Simulation summary

compound; symmetry; method; result; observed
orpiment (As2S3); -; r2SCAN+rVV10; "theoretical density 3.46 g cm⁻³; energy relative to competing phases -27 meV atom⁻¹; cohesive energy (E_coh) 3.24 eV/atom"; "density 3.49 g/cm³ (orpiment, specific gravity); As2S3 (phase not stated): cohesive energy 3.32 eV per atom (heats of formation)"
PbAl9P9Te2S36; P1; r2SCAN+rVV10; "theoretical density 2.48 g cm⁻³; energy relative to competing phases 36 meV atom⁻¹; cohesive energy (E_coh) 3.87 eV/atom"; -
Nb2Ge; I4/mmm; PBEsol; "theoretical density 8.49 g cm⁻³; energy relative to competing phases 80 meV atom⁻¹; N(EF) 0.52 per eV per atom"; -
LiAu2; R-3m; rev-vdW-DF2; "theoretical density 13.68 g cm⁻³; energy relative to competing phases 98 meV atom⁻¹; N(EF) 0.28 per eV per atom"; -
Mg2TeS; Pna21; r2SCAN+rVV10; "theoretical density 3.15 g cm⁻³; energy relative to competing phases 45 meV atom⁻¹; cohesive energy (E_coh) 3.62 eV/atom"; -
Pb2CoMnO6; R3; r2SCAN+U; "theoretical density 8.58 g cm⁻³; energy relative to competing phases 110 meV atom⁻¹"; -
InS; Pnnm; r2SCAN; theoretical density 4.44 g cm⁻³; density 5.18 g/cm³
KYTe4; P4/nbm; r2SCAN+rVV10; "theoretical density 5.27 g cm⁻³; energy relative to competing phases 5 meV atom⁻¹; cohesive energy (E_coh) 3.65 eV/atom"; -